rutile SnO2 (P42/mnm), cobalt replacing tin (Co_Sn), charge -1, spin 2, about D2h symmetry, nucleus: Sn with 6 O at 2.04 to 2.09 Å, 3.15 Å from the atom with the most spin, mean of 2 alike by PBEsol on HSE06 geometries (remark: the isotropic part lacks core polarization) → isotropic component of the tin-119 hyperfine tensor 70.6 MHz, anisotropic ¹¹⁹Sn hyperfine coupling constant b (A∥ = a + 2b) 0.69 MHz